Relaxed structures from a DFT study of Fe on In's site near the interface of amorphous HfO2 on amorphous In3GaZn2O8

They can include metastable forms and reference structures, such as a clean host or a free molecule. Learned potentials proposed many of the starting structures, and made any amorphous part.

A periodic cell (FeGa10Hf40In29O160Zn20, net moment 1 μB), relaxed in r2SCAN:
260
Lattice="11 0 0 0 11 0 0 0 26.6804" pbc="T T T"
In 1.752 9.099 0.189
O 4.16 5.681 0.354
O 4.93 0.079 0.569
Fe 9.726 1.462 0.675
Ga 0.511 3.81 0.803
O 10.305 5.215 0.832
O 3.542 8.248 0.764
O 0.639 7.403 0.94
Zn 4.926 1.913 1.166
O 0.375 2.052 1.398
O 6.951 5.321 1.412
Zn 6.941 7.381 1.384
O 7.386 9.677 1.426
O 8.906 7.344 1.574
In 9.562 9.404 1.769
In 4.933 9.514 1.944
O 0.705 9.931 1.854
In 1.82 0.774 2.049
Zn 7.262 0.547 2.064
In 3.742 6.53 2.148
O 9.286 0.471 2.274
Zn 5.853 4.138 2.435
O 1.377 4.485 2.392
In 8.812 5.239 2.375
Ga 0.71 6.268 2.38
O 3.449 2.082 2.484
O 6.437 2.33 2.469
O 5.45 7.6 2.78
O 9.252 3.277 2.944
O 3.105 10.281 2.985
O 2.11 7.097 3.284
Zn 3 3.666 3.501
O 4.5 4.976 3.466
O 5.83 10.757 3.472
O 10.443 6.022 3.685
In 1.522 9.043 3.687
Zn 4.223 0.76 3.83
Zn 7.771 2.475 3.935
O 10.23 9.17 3.881
O 0.739 1.461 4.102
In 0.018 3.65 4.065
O 7.849 5.678 4.269
In 10.035 0.27 4.39
In 5.804 6.609 4.706
In 9.216 7.463 4.693
O 8.085 0.729 4.88
O 7.266 8.152 4.914
O 1.897 3.788 5.105
In 6.665 10.031 5.276
O 3.554 1.425 5.445
O 7.091 3.129 5.675
O 9.84 3.816 5.743
O 3.879 6.936 5.68
O 1.837 9.132 5.714
Ga 8.097 4.701 5.892
In 1.584 1.545 6.136
In 2.669 5.323 6.329
O 4.736 9.784 6.27
O 10.793 0.219 6.414
O 6.299 5.511 6.399
Ga 3.393 8.502 6.527
O 9.892 8.048 6.561
Ga 4.249 0.476 6.881
In 7.677 1.47 6.925
Zn 5.524 3.608 6.911
Zn 0.328 9.311 6.912
O 7.481 10.409 7.169
O 5.596 1.601 7.397
O 8.777 5.422 7.498
O 1.033 5.662 7.498
O 3.847 4.238 7.578
In 10.59 4.115 7.727
O 2.712 0.419 7.848
O 0.878 2.401 7.944
Ga 9.146 7.168 7.951
O 9.098 2.374 8.085
Zn 6.431 6.083 8.206
O 2.924 8.156 8.282
In 10.411 0.679 8.509
O 6.36 4.101 8.829
O 7.53 7.645 8.755
O 0.523 9.829 8.812
Zn 1.49 6.829 9.001
In 7.048 9.766 9.085
Zn 2.179 2.011 9.339
O 10.411 7.088 9.296
Zn 5.44 1.361 9.405
In 2.668 9.89 9.469
In 4.353 4.505 9.622
O 4.965 10.431 9.575
O 7.301 1.193 9.705
O 9.092 10.075 9.705
In 8.041 3.374 9.758
O 10.056 4.3 9.817
O 5.309 6.463 9.838
O 4.022 2.482 9.908
O 2.671 5.714 10.247
Ga 10.531 8.866 10.236
O 10.47 1.255 10.491
O 2.333 0.513 10.719
O 1.345 8.09 10.687
Ga 9.804 5.967 10.793
In 7.033 7.132 11.011
In 3.791 7.27 11.077
In 8.585 0.585 11.237
O 1.679 3.017 11.195
O 8.012 5.309 11.173
O 6.654 9.162 11.159
O 9.169 7.716 11.345
In 10.631 3.076 11.595
O 3.551 9.213 11.605
Ga 5.155 10.184 11.553
Zn 0.791 0.424 11.832
O 8.518 2.721 11.759
In 3.573 1.962 11.942
O 4.079 4.127 12.079
In 2.048 4.847 12.113
O 10.822 9.739 12.071
O 5.442 0.931 12.24
O 10.884 5.291 12.18
O 5.403 6.817 12.542
In 1.362 8.39 12.778
Zn 8.054 4.245 12.888
O 8.104 10.747 13.042
O 10.822 1.531 13.138
In 9.153 8.838 13.118
O 2.587 6.634 13.204
Ga 5.006 5.153 13.258
O 2.604 1.016 13.561
O 5.218 9.89 13.687
O 6.403 4.118 13.79
O 10.729 7.547 13.88
O 1.224 3.956 13.956
Zn 5.881 8.087 13.994
O 7.734 7.736 14.073
Hf 6.37 0.448 14.219
Zn 3.385 10.396 14.34
O 9.201 4.626 14.4
Hf 10.979 5.626 14.379
Zn 9.771 0.727 14.658
Hf 1.173 2.055 14.68
O 2.245 8.798 14.685
O 4.316 5.316 14.991
O 5.187 1.942 15.084
Hf 3.14 7.01 15.345
O 8.082 0.429 15.405
O 0.478 10.959 15.376
O 10.414 2.433 15.645
Zn 8.278 6.721 15.559
O 4.898 7.997 15.674
Hf 5.807 3.903 15.76
O 1.487 5.936 15.839
O 2.453 2.384 16.223
O 5.86 10.787 16.196
O 9.996 5.971 16.258
O 3.115 10.733 16.3
O 7.473 2.805 16.361
Hf 9.242 3.875 16.409
O 6.941 5.457 16.372
Hf 1.359 9.752 16.66
Hf 4.338 1.222 16.851
O 7.627 7.946 17.045
Hf 5.806 8.949 17.212
Hf 7.775 0.914 17.322
O 4.655 3.408 17.343
O 2.517 7.839 17.3
O 10.803 8.296 17.367
O 0.126 4.102 17.578
Hf 0.642 6.426 17.659
O 9.472 10.681 17.655
Hf 2.001 3.307 17.911
O 9.225 2.069 18.248
O 8.611 4.642 18.197
O 5.926 1.279 18.328
Hf 7.065 6.015 18.344
Hf 9.034 8.805 18.318
O 5.3 7.389 18.431
O 4.488 9.896 18.548
O 7.218 10.03 18.531
O 1.283 10.665 18.478
O 3.348 1.881 18.687
O 2.181 5.169 18.714
O 0.876 2.128 19.123
Hf 10.471 0.551 19.234
Hf 10.032 3.655 19.419
O 5.963 4.819 19.354
Hf 3.582 8.135 19.35
Hf 5.219 3.003 19.451
O 10.666 5.843 19.492
O 8.346 7.177 19.478
O 1.46 7.691 19.717
O 9.999 9.473 19.983
Hf 5.888 10.713 20.049
Hf 2.483 0.667 20.102
O 6.8 2.421 20.509
Hf 1.509 5.745 20.627
O 9.809 1.922 20.704
O 8.669 4.467 20.696
O 3.603 6.577 20.658
O 2.705 9.685 20.726
O 4.487 1.021 20.756
O 0.621 0.16 21.013
O 0.451 3.973 21.047
O 5.087 9.058 20.957
O 4.252 3.669 21.149
Hf 9.281 6.298 21.121
Hf 0.694 9.046 21.159
O 7.34 10.658 21.381
O 2.266 1.907 21.744
O 0.089 6.936 21.869
Hf 7.482 3.447 22.004
Hf 0.278 2.128 22.112
O 7.997 7.536 22.077
Hf 4.362 5.474 22.217
O 6.368 5.14 22.419
O 2.239 5.573 22.518
Hf 3.879 9.122 22.604
Hf 8.172 9.456 22.617
Hf 4.11 2.142 22.682
O 10.186 9.329 22.734
O 1.936 8.529 22.808
O 8.827 5.279 23.038
O 4.13 0.033 23.17
O 6.167 2.275 23.233
O 8.907 2.526 23.248
O 4.743 7.338 23.278
O 4.015 4.034 23.649
O 0.585 0.615 23.752
Hf 7.242 6.508 23.805
Hf 1.313 6.807 23.789
O 0.405 3.197 23.853
O 7.234 8.58 24.231
O 8.589 10.805 24.232
Hf 7.534 1.645 24.636
Hf 9.658 4.159 24.55
Hf 10.507 10.127 24.613
O 3.174 1.876 24.661
O 10.916 5.822 24.865
O 3.719 9.168 24.889
O 6.123 0.16 25.001
O 2.776 6.264 25.022
O 5.739 5.809 25.054
O 0.569 8.409 25.19
Hf 4.079 0.112 25.304
O 7.847 3.518 25.319
Hf 1.08 1.803 25.353
O 8.421 6.19 25.445
Hf 3.655 4.25 25.606
Hf 4.456 7.333 25.594
Hf 7.318 9.802 25.996
O 10.302 2.858 26.105
O 10.743 0.369 26.173
O 9.294 9.036 26.185
O 1.924 3.553 26.307
Zn 6.638 4.593 26.324
Hf 10.043 7.019 26.336
O 2.291 0.19 26.463
O 5.128 3.194 26.455
O 6.043 8.264 26.544
O 8.049 0.925 26.614

A periodic cell (FeGa10Hf40In29O160Zn20, charge +1), relaxed in r2SCAN:
260
Lattice="11 0 0 0 11 0 0 0 26.6804" pbc="T T T"
O 8.266 1.456 0.153
In 1.803 9.123 0.227
O 4.292 5.672 0.333
O 4.169 0.184 0.595
Ga 0.705 3.974 0.722
O 3.597 8.268 0.701
Fe 9.894 1.608 0.761
O 10.404 5.336 0.867
Zn 4.812 1.929 1.137
O 0.409 7.735 1.13
O 6.952 9.959 1.202
O 7.004 5.315 1.405
Zn 6.881 7.375 1.464
O 0.355 2.377 1.679
O 8.815 7.443 1.679
In 9.828 9.353 1.752
O 0.903 10.16 1.859
Zn 7.36 0.67 1.978
O 1.781 4.884 2.021
In 4.887 9.671 1.983
In 3.717 6.538 2.089
O 9.365 0.366 2.232
In 1.78 0.977 2.416
Zn 5.866 4.151 2.399
In 8.843 5.255 2.37
Ga 0.731 6.388 2.39
O 6.341 2.316 2.464
O 3.443 2.228 2.57
O 5.392 7.69 2.758
O 9.169 3.253 2.941
O 2.141 7.248 3.246
O 3.158 10.424 3.182
Zn 2.983 3.904 3.404
O 4.587 5.072 3.454
O 5.839 10.846 3.53
O 10.495 5.94 3.67
In 1.623 9.142 3.776
Zn 4.321 0.939 3.926
O 10.348 9.141 3.877
Zn 7.674 2.48 3.95
In 10.908 3.606 4.122
O 0.666 1.435 4.248
O 7.879 5.692 4.272
In 9.966 0.191 4.441
In 9.212 7.446 4.644
In 5.768 6.649 4.679
O 7.27 8.182 4.837
O 8.061 0.757 4.886
O 1.805 4.008 4.897
In 6.638 10.034 5.294
O 3.481 1.447 5.53
O 7.016 3.141 5.677
O 3.838 6.961 5.682
O 9.747 3.766 5.78
O 1.84 9.209 5.817
Ga 8.037 4.715 5.909
In 1.531 1.296 6.264
In 2.605 5.347 6.304
O 4.742 9.771 6.331
O 6.274 5.553 6.375
O 10.697 0.115 6.464
O 9.864 7.981 6.536
Ga 3.391 8.501 6.592
Ga 4.237 0.461 6.926
In 7.639 1.489 6.937
Zn 5.465 3.611 6.893
Zn 0.284 9.22 6.971
O 7.483 10.418 7.173
O 5.57 1.602 7.415
O 3.8 4.26 7.54
O 8.73 5.381 7.533
O 0.984 5.618 7.512
In 10.551 4.064 7.747
O 2.697 0.345 7.893
Ga 9.111 7.128 7.948
O 0.833 2.335 7.957
O 9.065 2.352 8.112
Zn 6.386 6.079 8.199
O 2.904 8.114 8.329
In 10.31 0.613 8.555
O 7.501 7.637 8.745
O 6.319 4.089 8.808
O 0.487 9.794 8.845
Zn 1.455 6.786 9.017
In 7.012 9.753 9.079
O 10.38 7.069 9.293
Zn 5.41 1.354 9.431
Zn 2.109 1.99 9.387
In 2.628 9.845 9.521
In 4.312 4.487 9.594
O 4.945 10.42 9.58
O 7.271 1.193 9.714
O 9.053 10.059 9.719
In 7.999 3.378 9.77
O 10.034 4.275 9.831
O 5.282 6.441 9.836
O 3.974 2.468 9.898
O 2.644 5.686 10.25
Ga 10.496 8.834 10.26
O 10.435 1.229 10.517
O 2.307 0.489 10.746
O 1.315 8.055 10.706
Ga 9.786 5.946 10.795
In 7.01 7.115 11
In 3.77 7.239 11.085
O 1.647 2.993 11.206
O 7.99 5.293 11.168
O 6.633 9.141 11.157
In 8.537 0.58 11.252
O 9.15 7.696 11.351
In 10.6 3.056 11.608
O 3.531 9.187 11.606
Ga 5.137 10.162 11.557
Zn 0.761 0.404 11.85
O 8.488 2.711 11.77
In 3.56 1.945 11.947
O 4.058 4.103 12.085
In 2.03 4.824 12.116
O 10.801 9.716 12.087
O 5.428 0.911 12.238
O 10.866 5.275 12.187
O 5.392 6.794 12.541
In 1.348 8.37 12.791
Zn 8.044 4.243 12.894
O 8.074 10.72 13.045
In 9.137 8.819 13.127
O 10.811 1.519 13.155
O 2.585 6.617 13.204
Ga 4.992 5.129 13.255
O 2.602 1.004 13.574
O 5.205 9.869 13.681
O 6.393 4.1 13.788
O 10.716 7.531 13.893
O 1.222 3.943 13.961
Zn 5.871 8.066 13.987
O 7.724 7.723 14.088
Hf 6.369 0.42 14.216
Zn 3.379 10.379 14.337
O 9.194 4.614 14.404
Hf 10.975 5.611 14.379
Zn 9.777 0.716 14.67
Hf 1.178 2.047 14.685
O 2.239 8.78 14.696
O 4.319 5.297 14.997
O 5.196 1.921 15.086
Hf 3.149 6.991 15.343
O 8.092 0.396 15.409
O 0.482 10.948 15.388
Zn 8.286 6.708 15.565
O 10.418 2.424 15.652
O 4.906 7.979 15.678
Hf 5.814 3.884 15.754
O 1.493 5.925 15.83
O 2.46 2.369 16.229
O 5.866 10.756 16.186
O 10.003 5.952 16.263
O 3.119 10.712 16.302
O 7.481 2.783 16.361
Hf 9.242 3.859 16.405
O 6.956 5.432 16.375
Hf 1.364 9.732 16.653
Hf 4.35 1.193 16.841
O 7.655 7.926 17.063
Hf 5.832 8.929 17.206
Hf 7.802 0.894 17.318
O 4.662 3.391 17.344
O 2.53 7.817 17.309
O 10.815 8.277 17.386
O 0.147 4.091 17.58
Hf 0.651 6.404 17.645
O 9.498 10.647 17.679
Hf 2.026 3.292 17.916
O 9.255 2.049 18.232
O 8.625 4.622 18.205
O 5.953 1.255 18.31
Hf 7.07 5.996 18.345
O 5.314 7.362 18.417
Hf 9.056 8.773 18.354
O 4.515 9.882 18.546
O 7.247 10.011 18.536
O 1.306 10.64 18.484
O 3.369 1.856 18.68
O 2.198 5.165 18.707
O 0.897 2.111 19.137
Hf 10.498 0.529 19.228
Hf 3.599 8.123 19.319
Hf 5.245 2.966 19.417
Hf 10.051 3.647 19.397
O 5.986 4.785 19.364
O 10.684 5.858 19.489
O 8.341 7.146 19.493
O 1.489 7.697 19.744
Hf 2.519 0.626 20.086
O 10.014 9.428 20.05
Hf 5.951 10.696 20.054
O 6.817 2.36 20.506
Hf 1.542 5.749 20.614
O 3.638 6.565 20.633
O 4.523 0.997 20.731
O 9.804 1.908 20.685
O 8.717 4.449 20.714
O 2.756 9.662 20.746
O 5.166 9.036 20.932
O 0.65 0.142 21.006
O 0.478 3.981 21.012
O 4.269 3.62 21.108
Hf 9.326 6.296 21.111
Hf 0.752 9.031 21.2
O 7.414 10.659 21.396
O 2.303 1.855 21.748
O 0.129 6.942 21.891
Hf 0.295 2.125 22.037
Hf 7.529 3.394 21.971
O 8.114 7.595 22.082
Hf 4.411 5.426 22.151
O 6.429 5.1 22.348
O 2.291 5.564 22.5
Hf 4.163 2.103 22.626
Hf 3.994 9.059 22.585
Hf 8.295 9.509 22.64
O 2.026 8.501 22.848
O 10.31 9.364 22.884
O 8.867 5.32 23.044
O 4.267 10.997 23.129
O 4.888 7.246 23.207
O 6.23 2.234 23.271
O 8.943 2.52 23.26
O 4.065 3.988 23.593
O 0.342 0.763 23.673
Hf 7.216 6.529 23.718
O 0.486 3.274 23.765
Hf 1.357 6.779 23.79
O 7.152 8.648 24.094
O 8.635 10.838 24.398
Hf 9.727 4.162 24.48
O 3.2 1.841 24.601
Hf 7.561 1.706 24.702
Hf 10.693 10.161 24.715
O 3.981 9.093 24.791
O 10.961 5.787 24.913
O 5.753 5.684 24.974
O 2.835 6.235 25.011
Hf 4.024 0.056 25.223
Hf 1.137 1.894 25.173
O 0.546 8.297 25.232
O 6.158 0.243 25.333
O 7.937 3.608 25.288
O 8.409 6.396 25.393
Hf 3.805 4.246 25.557
Hf 4.544 7.277 25.566
O 1.877 10.758 25.556
Hf 7.33 9.654 25.9
O 10.487 2.963 26.12
O 2.079 3.485 26.259
Zn 6.704 4.626 26.322
Hf 10.049 7.03 26.302
O 9.352 9.134 26.265
O 10.764 0.583 26.35
O 5.239 3.145 26.413
O 6.213 8.039 26.434

A periodic cell (FeGa10Hf40In29O160Zn20, charge +1), relaxed in r2SCAN:
260
Lattice="11 0 0 0 11 0 0 0 26.6804" pbc="T T T"
O 8.185 1.385 0.14
In 1.793 9.079 0.193
O 4.171 5.643 0.353
O 4.147 0.191 0.61
Fe 9.832 1.503 0.713
O 3.598 8.262 0.716
Ga 0.582 3.856 0.771
O 10.38 5.308 0.861
O 0.422 7.668 1.099
Zn 4.82 1.927 1.15
O 6.92 9.909 1.194
O 6.957 5.309 1.416
Zn 6.88 7.383 1.443
O 0.324 2.17 1.567
O 8.813 7.419 1.639
In 9.839 9.313 1.744
O 0.915 10.095 1.846
Zn 7.329 0.605 2.028
In 4.875 9.66 1.97
In 3.785 6.554 2.124
O 9.336 0.31 2.207
In 1.809 0.917 2.389
Zn 5.859 4.127 2.441
O 1.426 4.569 2.352
In 8.809 5.268 2.38
Ga 0.688 6.319 2.368
O 6.355 2.302 2.484
O 3.446 2.202 2.584
O 5.426 7.688 2.785
O 9.22 3.28 2.924
O 2.129 7.142 3.203
O 3.166 10.372 3.197
Zn 2.998 3.821 3.538
O 4.552 5.042 3.474
O 5.866 10.823 3.513
O 10.449 6.017 3.689
In 1.631 9.063 3.758
Zn 4.348 0.913 3.909
Zn 7.744 2.486 3.935
O 10.366 9.15 3.874
In 10.989 3.696 4.073
O 0.699 1.482 4.189
O 7.851 5.697 4.269
In 10.026 0.217 4.431
In 5.801 6.641 4.707
In 9.225 7.475 4.684
O 8.104 0.75 4.867
O 7.282 8.183 4.871
O 1.859 3.859 5.099
In 6.658 10.044 5.298
O 3.547 1.476 5.503
O 7.066 3.138 5.665
O 9.809 3.82 5.744
O 3.874 6.953 5.691
O 1.852 9.098 5.791
Ga 8.073 4.716 5.896
In 1.581 1.532 6.205
O 4.75 9.789 6.32
O 10.794 0.194 6.439
In 2.656 5.349 6.366
O 6.29 5.528 6.392
O 9.875 8.059 6.556
Ga 3.421 8.499 6.594
Ga 4.247 0.482 6.917
In 7.675 1.491 6.926
Zn 5.507 3.611 6.913
Zn 0.329 9.287 6.954
O 7.51 10.426 7.167
O 5.602 1.605 7.408
O 8.763 5.429 7.502
O 1.009 5.677 7.514
O 3.837 4.244 7.586
In 10.572 4.121 7.732
O 2.698 0.414 7.864
O 0.863 2.411 7.97
Ga 9.132 7.177 7.95
O 9.098 2.379 8.088
Zn 6.428 6.082 8.207
O 2.954 8.141 8.347
In 10.383 0.662 8.529
O 7.516 7.659 8.747
O 6.357 4.096 8.82
O 0.525 9.822 8.84
Zn 1.471 6.824 9.028
In 7.044 9.778 9.081
O 10.393 7.095 9.296
Zn 5.444 1.373 9.423
Zn 2.151 2.03 9.379
In 2.663 9.902 9.491
In 4.356 4.499 9.632
O 4.962 10.442 9.57
O 7.305 1.193 9.703
O 9.089 10.078 9.707
In 8.037 3.38 9.763
O 10.051 4.303 9.822
O 5.313 6.453 9.833
O 4.013 2.479 9.914
O 2.671 5.707 10.249
Ga 10.521 8.861 10.255
O 10.468 1.256 10.5
O 2.328 0.52 10.738
O 1.326 8.064 10.71
Ga 9.797 5.97 10.796
In 7.027 7.136 11.01
In 3.787 7.283 11.036
In 8.58 0.589 11.243
O 1.673 3.021 11.206
O 8.005 5.312 11.169
O 6.646 9.164 11.152
O 9.161 7.718 11.353
Ga 5.149 10.184 11.549
In 10.626 3.079 11.601
O 3.542 9.215 11.596
Zn 0.784 0.419 11.843
O 8.514 2.723 11.76
In 3.576 1.962 11.955
O 4.075 4.124 12.079
In 2.047 4.852 12.116
O 10.817 9.736 12.084
O 5.444 0.928 12.238
O 10.88 5.295 12.183
O 5.386 6.822 12.531
In 1.354 8.379 12.792
Zn 8.051 4.251 12.883
O 8.093 10.741 13.037
O 10.816 1.529 13.142
In 9.146 8.836 13.128
Ga 5.004 5.157 13.25
O 2.572 6.626 13.229
O 2.603 1.012 13.569
O 5.207 9.884 13.68
O 6.399 4.116 13.778
O 10.718 7.547 13.896
O 1.222 3.953 13.956
Zn 5.87 8.081 13.986
O 7.723 7.733 14.076
Hf 6.373 0.43 14.212
Zn 3.38 10.388 14.339
O 9.197 4.626 14.395
Hf 10.978 5.623 14.376
Zn 9.771 0.723 14.654
Hf 1.172 2.056 14.677
O 2.238 8.791 14.701
O 4.32 5.304 14.989
O 5.188 1.926 15.072
Hf 3.144 6.992 15.341
O 8.091 0.389 15.404
O 0.475 10.957 15.38
O 10.408 2.429 15.64
Zn 8.277 6.713 15.554
Hf 5.809 3.885 15.741
O 4.897 7.988 15.673
O 1.488 5.926 15.838
O 2.452 2.377 16.224
O 5.862 10.768 16.19
O 7.474 2.778 16.344
O 9.993 5.957 16.261
O 3.113 10.72 16.305
Hf 9.231 3.864 16.394
O 6.952 5.431 16.364
Hf 1.354 9.737 16.642
Hf 4.343 1.205 16.836
O 7.635 7.925 17.055
Hf 5.815 8.934 17.208
Hf 7.785 0.888 17.311
O 4.666 3.389 17.335
O 2.525 7.822 17.315
O 10.804 8.279 17.375
O 0.124 4.085 17.576
Hf 0.632 6.407 17.646
O 9.482 10.643 17.668
Hf 1.999 3.287 17.913
O 9.235 2.04 18.231
O 8.604 4.614 18.196
O 5.937 1.255 18.311
Hf 7.052 5.993 18.336
Hf 9.04 8.77 18.34
O 5.296 7.36 18.413
O 7.231 10.009 18.534
O 1.293 10.637 18.478
O 4.5 9.874 18.557
O 3.353 1.86 18.678
O 2.179 5.156 18.706
O 0.877 2.103 19.132
Hf 10.479 0.52 19.224
Hf 3.57 8.113 19.303
Hf 5.228 2.968 19.415
Hf 10.024 3.636 19.393
O 5.968 4.787 19.363
O 10.658 5.843 19.483
O 8.325 7.141 19.484
O 1.456 7.683 19.728
O 9.996 9.425 20.033
Hf 2.502 0.619 20.079
Hf 5.933 10.698 20.057
O 6.792 2.356 20.51
Hf 1.511 5.736 20.607
O 3.61 6.567 20.634
O 4.499 0.99 20.736
O 9.786 1.895 20.683
O 8.683 4.435 20.705
O 2.736 9.646 20.735
O 0.635 0.13 20.999
O 0.448 3.97 21.012
O 5.159 9.049 20.962
O 4.245 3.615 21.107
Hf 9.293 6.279 21.106
Hf 0.727 9.02 21.182
O 7.405 10.662 21.387
O 2.277 1.852 21.742
O 0.097 6.927 21.881
Hf 0.274 2.113 22.037
Hf 7.5 3.388 21.978
O 8.07 7.563 22.08
Hf 4.372 5.419 22.151
O 6.386 5.084 22.36
O 2.256 5.547 22.491
Hf 4.129 2.103 22.628
Hf 3.961 9.054 22.588
Hf 8.252 9.482 22.624
O 1.991 8.49 22.838
O 10.267 9.34 22.849
O 8.821 5.286 23.036
O 4.201 10.999 23.142
O 4.848 7.232 23.22
O 6.192 2.218 23.269
O 8.909 2.5 23.261
O 4.02 3.981 23.593
O 0.341 0.735 23.665
Hf 7.173 6.503 23.727
O 0.45 3.249 23.776
Hf 1.319 6.762 23.774
O 7.12 8.62 24.09
O 8.599 10.804 24.375
Hf 9.681 4.142 24.482
O 3.164 1.863 24.639
Hf 7.526 1.679 24.696
Hf 10.655 10.129 24.679
O 3.942 9.082 24.803
O 10.919 5.771 24.888
O 5.704 5.665 24.999
O 2.792 6.221 24.999
Hf 3.987 0.054 25.232
Hf 1.09 1.868 25.19
O 0.522 8.281 25.214
O 6.12 0.214 25.32
O 7.887 3.579 25.288
O 8.378 6.34 25.392
Hf 3.731 4.212 25.561
Hf 4.499 7.254 25.567
O 1.866 10.759 25.581
Hf 7.302 9.632 25.888
O 10.408 2.904 26.105
O 9.32 9.089 26.246
O 10.685 0.502 26.284
O 1.997 3.499 26.305
Zn 6.663 4.596 26.334
Hf 10.018 7.006 26.286
O 5.189 3.145 26.421
O 6.185 8.007 26.415
